{"compound": "cubic Ca₃Zn₃Te₂O₁₂", "space_group": "Ia3̄d, No. 230", "system": "neutral Te vacancy, Te-rich chemical potentials", "method": "DFT-r2SCAN", "unrelaxed defect formation energy [eV]": 14.70, "change in total magnetic moment [Bohr magnetons]": 2}
{"compound": "monoclinic Gd₃BiO₃", "space_group": "C2/m, No. 12", "system": "neutral O vacancy, O-rich chemical potentials, position 4i, (x, y, z) = (0.34, 0, 0.99)", "method": "DFT-r2SCAN", "unrelaxed defect formation energy [eV]": 6.72, "change in total magnetic moment [Bohr magnetons]": 0.0}
{"compound": "brannerite-type ZnV₂O₆", "space_group": "C2/m, No. 12", "system": "neutral O vacancy, O-rich chemical potentials, position 4i, (x, y, z) = (0.35, 0, 0.89)", "method": "DFT-r2SCAN", "unrelaxed defect formation energy [eV]": 5.01, "change in total magnetic moment [Bohr magnetons]": 0.0}
{"compound": "monoclinic In₆S₇", "space_group": "P2₁/m, No. 11", "system": "neutral S vacancy, in the sulfur-rich limit, 2e position at fractional coordinates 0.75, 0.25, 0.32", "method": "DFT-r2SCAN", "unrelaxed defect formation energy [eV]": 2.97, "change in total magnetic moment [Bohr magnetons]": 0.0}
{"compound": "tetragonal EuRh₂P₂", "space_group": "I4/mmm, No. 139", "system": "neutral Rh vacancy, Rh-rich chemical potentials", "method": "DFT-r2SCAN", "unrelaxed defect formation energy [eV]": 1.25, "change in total magnetic moment [Bohr magnetons]": 0.0}
{"compound": "Pt5InP", "space_group": "P4/mmm", "system": "neutral In vacancy, In-rich", "method": "DFT-r2SCAN", "unrelaxed defect formation energy [eV]": 2.71, "change in total magnetic moment [Bohr magnetons]": 0.0}
{"compound": "orthorhombic Sm₃DyHo₄", "space_group": "Pmn2₁, No. 31", "system": "neutral Sm vacancy, under Sm-rich growth conditions, 2a site at x = 0, y = 0.13, z = 0", "method": "DFT-r2SCAN", "unrelaxed defect formation energy [eV]": 2.11, "change in the non-4f part of the net moment [Bohr magnetons]": -2.3}
{"compound": "hexagonal SrHgPb", "space_group": "P6₃mc, No. 186", "system": "neutral Hg vacancy, Hg-rich chemical potentials", "method": "DFT-r2SCAN", "unrelaxed defect formation energy [eV]": 0.89}
{"compound": "tetragonal Zr₂Ni₂In", "space_group": "P4/mbm, No. 127", "system": "neutral Zr vacancy, Zr-rich chemical potentials", "method": "DFT-r2SCAN", "unrelaxed defect formation energy [eV]": 3.87, "change in total magnetic moment [Bohr magnetons]": 0.0}
{"compound": "ScIr3B2", "space_group": "P6/mmm", "system": "neutral B vacancy, B-rich", "method": "DFT-r2SCAN", "remark": "Another defect let the crystal relax to a form that is 3 meV per atom lower, so the crystal may be unstable, though in a metal so small a gain may come from the sampling of k-points", "unrelaxed defect formation energy [eV]": 0.32, "change in total magnetic moment [Bohr magnetons]": 0.0}
{"compound": "orthorhombic La₂ScTaO₇", "space_group": "Imma, No. 74", "system": "neutral Sc vacancy, Sc-rich chemical potentials", "method": "DFT-r2SCAN", "unrelaxed defect formation energy [eV]": 15.96, "change in total magnetic moment [Bohr magnetons]": 1}
{"compound": "TbSnGe", "space_group": "Cmcm", "system": "neutral Ge vacancy, Ge-rich", "method": "DFT-r2SCAN", "unrelaxed defect formation energy [eV]": 1.94}
{"compound": "cubic CsBC₃ClF₉", "space_group": "P2₁3, No. 198", "system": "neutral Cs vacancy, Cs-rich chemical potentials", "method": "DFT-r2SCAN", "unrelaxed defect formation energy [eV]": 6.79, "change in total magnetic moment [Bohr magnetons]": 1}
{"compound": "orthorhombic Gd₇YO₁₂", "space_group": "I2₁2₁2₁, No. 24", "system": "neutral O vacancy, 8d site (0.1, 0.14, 0.37), O-rich conditions", "method": "DFT-r2SCAN", "unrelaxed defect formation energy [eV]": 6.93, "change in total magnetic moment [Bohr magnetons]": 0.0}
{"compound": "CaAl2O(BO3)2", "space_group": "R-3c", "system": "neutral Al vacancy, Al-rich", "method": "DFT-r2SCAN", "unrelaxed defect formation energy [eV]": 14.17, "change in total magnetic moment [Bohr magnetons]": 1}
{"compound": "tetragonal ordered ZnTe₀.₅Se₀.₅", "space_group": "P4̄m2, No. 115", "system": "neutral Te vacancy, Te-rich chemical potentials", "method": "r2SCAN+rVV10", "unrelaxed defect formation energy [eV]": 4.35, "change in total magnetic moment [Bohr magnetons]": 0.0}